r²SCAN on HSE06 geometries predicts that a pair made of a N vacancy defect and Al incorporated on the Si sublattice in orthorhombic disilicon dinitride oxide (#36) (charge -1, spin 1/2, about C1 symmetry, nucleus: Si with 1 O at 1.65 Å and 2 N at 1.74 to 1.76 Å, with the most spin) has a net spin on the atom (in its Voronoi cell) of 0.317 electrons.
DD-PBE0 on HSE06 geometries gives a pair made of an O interstitial defect and a F interstitial defect in c-elemental silicon (charge 0, spin 1/2, about Cs symmetry, nucleus: Si with 4 Si at 2.34 to 2.36 Å, 5.39 Å from the atom with the most spin, mean of 2 alike) (remark: this charge is never the stable one) a net spin on the atom (in its Voronoi cell) of 0.028 electrons.
HSE06 predicts that a Ti interstitial defect in β-trisilicon tetranitride (charge 0, spin 1, about Ci symmetry, nucleus: Si with 4 N at 1.73 to 1.74 Å, 3.47 Å from the atom with the most spin, mean of 2 alike, the lower in isotropic coupling's size of 2 such) (remark: this charge is never the stable one) has a net spin on the atom (in its Voronoi cell) of 0.001 electrons and a net p spin on the atom (in its PAW sphere) of -0.001 electrons.
HSE06 predicts that B incorporated on the C sublattice in 3C-carborundum (#216) (3C polytype, charge 0, spin 1/2, about C1 symmetry, nucleus: Si with 3 C at 1.89 to 1.90 Å and 1 B at 1.92 Å, 1.92 Å from the atom with the most spin) has a net spin on the atom (in its Voronoi cell) of 0.003 electrons, a net s spin on the atom (in its PAW sphere) of -0.002 electrons, a net p spin on the atom (in its PAW sphere) of -0.005 electrons and a net d spin on the atom (in its PAW sphere) of 0.006 electrons.
HSE06 gives interstitial O in rutile SnO2 (P42/mnm) (charge +1, spin 1/2, about C1 symmetry, nucleus: Sn with 6 O at 2.06 to 2.07 Å, 4.27 Å from the atom with the most spin) a net spin on the atom (in its Voronoi cell) of 0.000 electrons.
HSE06 gives a pair made of an O vacancy defect and C incorporated on the Si sublattice in alpha-quartz silicon(IV) oxide (charge +1, spin 1/2, about C1 symmetry, nucleus: Si with 3 O at 1.62 Å, with the most spin) (remark: this charge is never the stable one) a net spin on the atom (in its Voronoi cell) of 0.695 electrons, a net s spin on the atom (in its PAW sphere) of 0.118 electrons, a net p spin on the atom (in its PAW sphere) of 0.158 electrons and a net d spin on the atom (in its PAW sphere) of 0.021 electrons.
HSE06 gives a pair made of a H interstitial defect and a H interstitial defect in rutile titanium(IV) oxide (#136) (charge 0, spin 1, about C1 symmetry, nucleus: Ti with 6 O at 1.99 to 2.04 Å, 5.46 Å from the atom with the most spin) a net spin on the atom (in its Voronoi cell) of 0.711 electrons, a net s spin on the atom (in its PAW sphere) of 0.006 electrons, a net p spin on the atom (in its PAW sphere) of 0.006 electrons and a net d spin on the atom (in its PAW sphere) of 0.691 electrons.
r²SCAN on HSE06 geometries gives a Co interstitial defect in monoclinic hafnium(IV) oxide (charge +3, spin 1, about Ci symmetry, nucleus: Hf with 7 O at 2.02 to 2.22 Å and 1 Co at 2.59 Å, 2.59 Å from the atom with the most spin, mean of 2 alike) a net spin on the atom (in its Voronoi cell) of -0.002 electrons.
DD-PBE0 on HSE06 geometries gives Cr incorporated on the In sublattice in cubic diindium trioxide (charge +1, spin 1, on the In site with 6 O at a mean 2.19 Å, about C2 symmetry, nucleus: In with 6 O at 2.13 to 2.26 Å, 3.33 Å from the atom with the most spin, mean of 2 alike) a net spin on the atom (in its Voronoi cell) of 0.005 electrons.
r²SCAN on HSE06 geometries predicts that a pair made of a Ge vacancy and a Ge vacancy in germanium-I (at the measured lattice, charge -2, spin 1, about C2h symmetry, nucleus: Ge with 4 Ge at 2.45 to 2.51 Å, 4.0 Å from the atom with the most spin, mean of 4 alike) (remark: the ground state is unsure; probably depends on the cell's size) has a net spin on the atom (in its Voronoi cell) of 0.027 electrons.
DD-PBE0 on HSE06 geometries predicts that a Zr vacancy defect in zircon (ZrSiO₄) (charge +1, spin 1/2, about C1 symmetry, nucleus: Si with 4 O at 1.60 to 1.70 Å, 1.7 Å from the atom with the most spin) (remark: the state is in doubt) has a net spin on the atom (in its Voronoi cell) of -0.004 electrons.
DD-PBE0 on HSE06 geometries gives Si on Ga's site next to interstitial O in InGaZnO4 (P2/m) (Ga and Zn ordered in rows, charge 0, spin 1/2, about C1 symmetry, nucleus: In with 6 O at 2.14 to 2.26 Å, 3.59 Å from the atom with the most spin) (remark: this charge is never the stable one) a net spin on the atom (in its Voronoi cell) of 0.000 electrons.
DD-PBE0 on HSE06 geometries gives P on Ge's site next to a vacancy of Si in zinc-blende SiGe (F-43m) (an ordered alloy, charge 0, spin 1/2, about Cs symmetry, nucleus: Si with 4 Ge at 2.40 Å, 6.08 Å from the atom with the most spin) a net spin on the atom (in its Voronoi cell) of 0.017 electrons.
r²SCAN on HSE06 geometries gives a pair made of a La vacancy defect and N incorporated on the O sublattice in A-lanthanum sesquioxide (charge +1, spin 1/2, on the O site with 4 La at a mean 2.39 Å, about C1 symmetry, nucleus: La with 7 O at 2.35 to 2.61 Å and 1 N at 2.96 Å, 2.96 Å from the atom with the most spin) a net spin on the atom (in its Voronoi cell) of 0.005 electrons.
DD-PBE0 on HSE06 geometries gives P on Ga's site in zinc-blende GaAs (F-43m) (charge +1, spin 1/2, about C3v symmetry, nucleus: P with 4 As at 2.42 to 2.46 Å, part of the defect, 2.46 Å from the atom with the most spin) a net spin on the atom (in its Voronoi cell) of 0.099 electrons.
r²SCAN on HSE06 geometries gives a Co interstitial defect in wurtzite gallium mononitride (charge +2, spin 3/2, about C3v symmetry, nucleus: Ga with 4 N at 1.90 to 2.02 Å and 1 Co at 2.58 Å, 2.58 Å from the atom with the most spin, mean of 3 alike) a net spin on the atom (in its Voronoi cell) of -0.003 electrons.